According to r2SCAN (on a learned potential's structures, which DFT didn't relax again where its forces were small, with any size correction from that potential's own relaxations), orthorhombic CaZrO$_{3}$ has an E$_{m}$ (Cu_i, lowest-barrier path) of 0.484 eV.

At the r2SCAN (on a learned potential's structures, which DFT didn't relax again where its forces were small, with any size correction from that potential's own relaxations) level, AgB3O5 (space group Pna21) shows an E$_{m}$ (Cu_i, lowest-barrier path) of 0.713 eV.